DFT results

Compound & System & Theory & Remark & Mean initial-state Si 2p binding-energy shift (relative to the mean line inside the 4H-SiC) [eV] & Lowest initial-state Si 2p binding-energy shift (relative to the mean line inside the 4H-SiC) [eV] & Highest initial-state Si 2p binding-energy shift (relative to the mean line inside the 4H-SiC) [eV] \\
\hline
SiO$_{2}$/4H-SiC(1$\bar{1}$00) interface & model's 23 Si atoms bonded to four O in the amorphous SiO2 in a stack & PBEsol on HSE06 geometries & atoms' shifts narrowly missed their lab check; one small model of the interface; the frozen core made Si's shifts 12% too large in test molecules; includes this model's interface dipole & 0.96 & 0.54 & 1.56 \\